Calculated properties

Within transition-state theory on r²SCAN+rVV10, the reaction O-H* + MoO2Br2 → O-MoOBr2(OH)* on O-covered TiN(111) (1 ML O in the sites the next N layer would occupy), 1/3 of the O carrying H (0.93 nm² slab cell, gas phase at 10 Pa) (remark: this method missed its lab check on sticking probabilities; crowded by its periodic images; the adsorbed molecule is an ion) is found to have a log10 of the site-normalized forward reaction rate in s⁻¹ at 250 °C, treating the reaction as irreversible of 4.1.